Compound; Symmetry; System; Method; Wavenumber of the lowest-lying optical phonon at the Brillouin zone centre (negative if imaginary) [cm^-1]
BeZn4S4Te; R3m; -; PET-OMAD-S (machine-learned potential); 36.82
Zr3S3Se2Te; Cm; +1.5% biaxial strain in (001), no Poisson relaxation; rVV10; 50.02